HISS predicts that Co3Pd (P4/mmm) (remark: doubtful: the cells may be in different spin or electronic states, so their differences needn't come from the stated change) has a largest on-site spin moment of 2.233 μB.

TASK gives Ca2SCl2 (R-3m) an average electron effective mass of 0.91 m₀.

GGA-PBEsol gives Ti5Ir6Zn (Immm) a lowest zone-center optical phonon frequency (negative if imaginary) of 35.36 cm⁻¹.

GGA-PBEsol predicts that the (110) Sc4AgCu surface (P4/mmm) (9.1 Å slab) has an average DOS within approximately ±0.2 eV of the Fermi level of 1.391 states/eV per atom and a largest on-site spin moment of 0.000 μB.

r2SCAN+D3(BJ) predicts that a sheet of CaZnAsCl (R-3m) (1L) has a cleaving energy of 0.24 J m⁻².

SevenNet-l3i5+D3(BJ) (machine-learned potential) predicts that BaMgAsF (P4/nmm) has a mean atomic volume of 22.9 A^3/atom.

GGA-PBEsol gives manganese on the antimony site in Ba2MgSbO6 (Fm-3m) (on 1 of 4 sublattice sites) an average DOS within approximately ±0.4 eV of the Fermi level of 0.629 states/eV per atom, a spin polarization near E_F of -7.62 %, a net magnetic moment of the simulation cell (spin only) of 0.780 μB and a largest on-site spin moment of 0.063 μB.

GGA-PBEsol predicts that ordered Cu2ZnSnSe0.5S3.5 (P1) (near pair) (remark: doubtful: the reference from which the result counts may be unsound) has a pair interaction energy (negative = attractive) of -0.025 eV.

GGA-PBEsol gives mercury on the gallium site (site 1 of 3) in Zr3Ga5 (Cmcm) (on 1 of 20 sublattice sites) an average DOS within approximately ±0.4 eV of the Fermi level of 0.393 states/eV per atom.

r²SCAN predicts that ordered Sn0.875Ge0.125S0.25Se0.5Te0.25 (I4mm) (remark: doubtful: it includes the strain energy of another functional's geometry) has an energy of mixing ΔE_mix (reference states: Sn4SSe2Te and Ge4SSe2Te, both in space group P4mm) of 9.757 meV atom⁻¹.

GFN1-xTB (tight binding) gives Zr2S3 (R-3) (remark: doubtful: it relaxed to a cell whose proportions differ from the given one's by over 8%) an average DOS within approximately ±0.4 eV of the Fermi level of 2.604 states/eV per atom.

HSE gives the (010) CaP4 surface (P2_1/c) (7.7 Å slab) an ionization potential (IP) of 4.74 eV.

PET-OMat-S (machine-learned potential) predicts that SrPtSbAs (Amm2) has an E_form of -0.76 eV per atom.

HSE12s predicts that rock-salt NbC (Fm-3m) has an average DOS within approximately ±0.4 eV of the Fermi level of 0.315 states/eV per atom.

GAM gives K2OsRuO6 (R-3m) a magnetization M of 0.00 Bohr magnetons per atom.

BEEF-vdW gives the (100) Ta8Sn surface (I4/mmm) (19.6 Å slab) a WF of 4.28 eV.

PET-OMAD-S+D3(BJ) (machine-learned potential) gives ordered In0.25Al0.75Sb (R3m) an E_form of -0.01 eV per atom.

HSE predicts that Nb3Au2 (I4/mmm) has an average DOS within approximately ±0.4 eV of the Fermi level of 0.492 states/eV per atom.

rVV10 predicts that a neutral aluminum vacancy in ZrAuAl2 (P4/mmm) (periodic cell with 32 atoms) has an average DOS within approximately ±0.4 eV of the Fermi level of 0.458 states/eV per atom.

OFR2 predicts that a neutral F interstitial in Zr2WMoS8 (Pmm2) (24-atom cell, from the pure elements) (remark: doubtful: it includes the strain energy of another functional's geometry) has an E_f of -1.36 eV.

vdW-DF2 predicts that Cd3MnS2Se2 (C2/m) has a mean atomic volume of 23.5 A^3/atom.

SevenNet-l3i5 (machine-learned potential) predicts that CdSr4O5 (C2/m) has a mean atomic volume of 16.8 A^3/atom.

HSE gives ordered Mo2.5W0.5FeS4 (P1) (remark: doubtful: it includes the strain energy of another functional's geometry) an E_form of -0.72 eV per atom.

HSE gives the (110) Hf2NbAg surface (P4/mmm) (4.8 Å slab) a WF of 4.12 eV.